Computed values

| compound | symmetry | functional | formation energy [eV per atom] |
|---|---|---|---|
| ordered Ge0.8Si0.2 | C2/m, no. 12 | r2SCAN | 0.01 |